Calculated properties

tetragonal PdRh4Mg5 in No. 123; r2SCAN; elastic constant C11 187 GPa; elastic constant C12 92.6 GPa; elastic constant C13 90.5 GPa; elastic constant C33 188 GPa; elastic constant C44 75.3 GPa; elastic constant C66 76.7 GPa
rhombohedral Sc8Ge3PS4 in No. 166; r2SCAN; elastic constant C11 160 GPa; elastic constant C12 49.7 GPa; elastic constant C13 56.4 GPa; elastic constant C33 158 GPa; elastic constant C44 73.9 GPa; elastic constant C14 -13.7 GPa
tetragonal Pt4Fe in No. 87; r2SCAN; elastic constant C11 338 GPa; elastic constant C12 195 GPa; elastic constant C13 212 GPa; elastic constant C33 310 GPa; elastic constant C44 99.6 GPa; elastic constant C66 77.6 GPa
HgCd4S5 in R3m; r2SCAN+rVV10; elastic constant C11 89.5 GPa; elastic constant C12 52.5 GPa; elastic constant C13 46.9 GPa; elastic constant C33 94.1 GPa; elastic constant C44 13.2 GPa; elastic constant C14 -7.3 GPa
YCo5P2 in Immm; r2SCAN; elastic constant C11 252 GPa; elastic constant C12 93.8 GPa; elastic constant C13 114 GPa; elastic constant C22 393 GPa; elastic constant C23 90.1 GPa; elastic constant C33 328 GPa
trigonal dititanium nitride in No. 162; r2SCAN; elastic constant C11 375 GPa; elastic constant C12 139 GPa; elastic constant C13 124 GPa; elastic constant C33 385 GPa; elastic constant C44 80.7 GPa; elastic constant C15 1.4 GPa
monoclinic ZnIr2 in No. 8; r2SCAN; elastic constant C11 449 GPa; elastic constant C12 168 GPa; elastic constant C13 221 GPa; elastic constant C22 485 GPa; elastic constant C23 169 GPa; elastic constant C33 413 GPa
orthorhombic SbSe in No. 44; r2SCAN+rVV10; elastic constant C44 2.4 GPa; elastic constant C55 46.1 GPa; elastic constant C66 3.1 GPa
monoclinic Ni4Hf3Sc in No. 6; r2SCAN; elastic constant C11 201 GPa; elastic constant C12 130 GPa; elastic constant C13 131 GPa; elastic constant C22 208 GPa; elastic constant C23 109 GPa; elastic constant C33 173 GPa
orthorhombic TiLa2BaO5 in No. 71; r2SCAN+U; elastic constant C11 227 GPa; elastic constant C12 57.7 GPa; elastic constant C13 90.3 GPa; elastic constant C22 200 GPa; elastic constant C23 92.8 GPa; elastic constant C33 258 GPa
rhombohedral UCaAs2 in No. 166; r2SCAN+rVV10; elastic constant C11 127 GPa; elastic constant C12 32.8 GPa; elastic constant C13 44.7 GPa; elastic constant C33 103 GPa; elastic constant C44 51.5 GPa; elastic constant C14 17.0 GPa
monoclinic Y4N2SeS2 in No. 12; r2SCAN; elastic constant C11 138 GPa; elastic constant C12 57.8 GPa; elastic constant C13 47.6 GPa; elastic constant C22 168 GPa; elastic constant C23 41.8 GPa; elastic constant C33 138 GPa
monoclinic Zr3C2 in No. 12; r2SCAN; elastic constant C11 327 GPa; elastic constant C12 84.5 GPa; elastic constant C13 78.1 GPa; elastic constant C22 336 GPa; elastic constant C23 77.6 GPa; elastic constant C33 319 GPa
tetragonal Ca8Sb5As in No. 82; r2SCAN+rVV10; elastic constant C16 -3.8 GPa
RhPt6Ag in P4/mmm; r2SCAN; elastic constant C11 314 GPa; elastic constant C12 193 GPa; elastic constant C13 202 GPa; elastic constant C33 310 GPa; elastic constant C44 98.3 GPa; elastic constant C66 96.0 GPa
monoclinic La5B2O2N4 in No. 12; r2SCAN; elastic constant C11 271 GPa; elastic constant C12 87.7 GPa; elastic constant C13 86.0 GPa; elastic constant C22 212 GPa; elastic constant C23 73.9 GPa; elastic constant C33 250 GPa